Relaxed structures from a DFT study of one impact of a neutral 35 eV Ar atom on bare amorphous Al2O3; incident along the normal, aimed at a point 0.1 Å from the middle of the widest gap between the top atoms, on a line that passes 0.60 Å from O 1.6 Å below the top and 1.78 Å from Al 1.7 Å below the top

They can include metastable forms, forms that only their symmetry keeps from distorting, and reference structures, such as a clean host or a free molecule. Many lattices were held, and may come from another functional. Learned potentials proposed many of the starting structures, and made any amorphous part.

A slab after an impact (72 Al, 12 H and 114 O atoms), relaxed in r2SCAN with the first 60 atoms held:
198
Lattice="10.2898 10.699 0 -10.437 10.699 0 0 0 24.1" pbc="T T F"
H 0.559 4.656 2
H 0.485 15.355 2
H -0.83 11.412 2.199
H 9.533 11.412 2.199
H -4.731 10.403 2.731
H 5.632 10.403 2.731
O 0.467 5.129 2.829
O -0.616 10.666 2.761
O 9.748 10.666 2.761
O 0.393 15.828 2.829
H -1.147 6.821 3.071
H -1.221 17.52 3.071
O -5.282 10.394 3.52
O 5.081 10.394 3.52
H -4.587 14.024 3.611
H 5.776 14.024 3.611
O -1.696 6.339 3.703
H -9.363 10.731 3.696
H 1 10.731 3.696
O -1.77 17.038 3.703
O -0.469 2.857 3.856
O -3.055 9.059 3.923
O 7.309 9.059 3.923
O -0.542 13.556 3.856
O -3.043 11.811 4.008
O 7.321 11.811 4.008
O -5.227 13.43 4.013
O 5.137 13.43 4.013
O 2.407 3.369 4.13
Al -0.915 4.684 4.081
Al 1.776 5.05 4.104
O 2.843 6.349 4.106
Al -1.723 10.293 4.097
Al 8.641 10.293 4.097
O 2.334 14.068 4.13
Al -0.988 15.383 4.081
Al 1.702 15.749 4.104
O 2.77 17.048 4.106
O -8.729 11.228 4.281
O 1.634 11.228 4.281
Al 1.059 2.227 4.485
Al 0.985 12.926 4.485
O -2.481 4.029 4.639
Al -4.743 11.76 4.626
Al 5.621 11.76 4.626
O -2.555 14.728 4.639
O -0.754 8.793 4.656
O -0.828 19.492 4.656
Al -1.891 2.212 4.85
Al -4.665 9.097 4.78
Al 5.698 9.097 4.78
Al -1.964 12.911 4.85
Al -2.292 7.673 4.858
Al -2.366 18.371 4.858
O -6.587 9.044 5.201
O 3.776 9.044 5.201
O 0.419 4.942 5.326
Al -6.573 13.875 5.336
Al 3.79 13.875 5.336
O 0.345 15.641 5.326
Al 3.034 7.452 5.367
Al -7.419 10.638 5.449
O -1.057 11.409 5.449
O 9.307 11.393 5.417
Al 2.907 10.628 5.478
O -6.394 12.053 5.495
O 3.945 12.069 5.512
Al 3.029 18.093 5.466
O -4.011 7.549 5.589
O 6.397 7.688 5.772
O -4.404 10.413 5.981
O 5.943 10.515 5.953
Al -3.471 4.129 6.096
Al -3.601 14.892 6.092
O -5.346 14.976 6.079
O 5.073 14.962 6.102
O 0.798 2.296 6.232
O 1.507 7.808 6.155
O 0.747 13.033 6.223
Al -0.142 18.919 6.151
Al -0.153 8.307 6.27
O -1.485 7.068 6.408
O -1.358 17.71 6.381
O 7.503 13.205 6.487
O -2.882 13.265 6.519
O 1.519 18.299 6.481
O 2.757 3.979 6.626
O 2.697 14.755 6.634
Al 0.225 0.563 6.717
O -6.228 6.688 6.703
Al 0.912 14.719 6.723
Al 1 3.989 6.791
O 3.62 6.671 6.793
Al 0.132 11.31 6.808
O -8.403 10.613 6.906
O 1.955 10.757 6.957
Al -4.493 6.951 7.222
O -3.224 16.152 7.183
O -0.415 20.253 7.256
O -0.328 9.636 7.405
O -3.098 5.251 7.451
Al 3.907 15.727 7.537
Al 4.017 5.015 7.559
Al 6.186 7.175 7.608
Al -4.411 10.15 7.699
Al 5.696 10.414 7.659
Al 2.107 7.145 7.782
Al -1.15 6.103 7.879
O -0.061 15.535 7.916
Al -1.784 16.83 7.939
Al -2.32 12.594 8.001
Al 8.03 12.557 8.01
O -0.199 4.52 8.057
O -0.589 1.302 8.173
O -4.044 8.423 8.224
O 5.427 8.767 8.223
O -0.625 12.206 8.203
Al 1.804 17.982 8.237
O 0.241 7.279 8.256
O -3.041 11.04 8.391
O 7.058 11.183 8.539
O 2.397 5.552 8.615
O 5.137 6.107 8.64
Al -7.751 10.419 8.61
O -5.876 10.576 8.616
O -5.819 14.226 8.641
O 4.736 14.164 8.581
O -2.753 18.217 8.63
O -5.077 5.917 8.68
Al 2.477 10.6 8.675
O 2.519 16.415 8.7
O 2.48 8.608 8.794
O 4.307 10.892 8.774
Al -3.993 4.329 8.996
O -7.614 8.594 9.02
O -8.056 12.266 9.039
Al -0.337 19.956 8.972
Al 0.091 8.926 9.089
O 0.185 18.242 9.074
O -2.67 3.098 9.214
O 2.174 12.436 9.229
Al 0.662 1.418 9.468
O -9.412 10.39 9.534
O -2.844 13.407 9.502
O 0.896 10.457 9.593
Al 3.481 13.491 9.573
Al -0.203 15.374 9.646
O -1.827 15.977 9.589
O -1.598 6.041 9.655
Al 0.38 12.146 9.711
Al -6.897 13.334 9.74
O -1.623 9.034 9.791
Al 4.847 9.456 9.835
Al -4.5 13.931 9.806
Al -3.304 8.462 9.874
Al -0.473 4.466 9.951
Al -2.279 10.679 10.008
O 8.804 9.468 10.077
Al 7.535 10.665 10.226
O -0.171 2.696 10.293
Al 2.343 5.25 10.346
O -0.032 13.781 10.272
Al 5.105 6.056 10.385
Al 7.612 8.052 10.373
Al -5.427 10.77 10.401
Al -5.179 6.204 10.451
O -5.428 12.525 10.47
Al 2.471 16.133 10.498
Al 2.55 8.179 10.577
O 6.389 9.455 10.636
O -3.825 10.034 10.603
O -4.124 4.808 10.743
O 2.846 3.719 10.829
O 0.69 5.46 10.843
O 0.802 8.153 10.794
O 3.199 14.63 10.801
O -4.455 15.283 10.85
O 0.767 16.291 10.803
Al -1.92 2.685 10.874
O 3.412 6.59 10.861
O -3.854 7.221 10.884
Al -7.509 8.476 10.876
O -1.246 11.751 10.864
O 3.627 9.402 11.024
Al -1.669 13.488 10.956
O 3.558 17.466 11.008
Al 0.05 17.913 10.987
O 6.448 6.905 11.068
Al -0.279 6.887 11.198
O -6.62 9.889 11.21
Al -2.757 16.192 11.175
Al -2.63 5.793 11.27
O 7.798 11.897 11.341
O -1.675 4.277 11.423
O -1.624 17.788 11.396
O 1.274 18.888 11.611
O -2.088 14.769 11.977
O -1.601 6.829 12.23
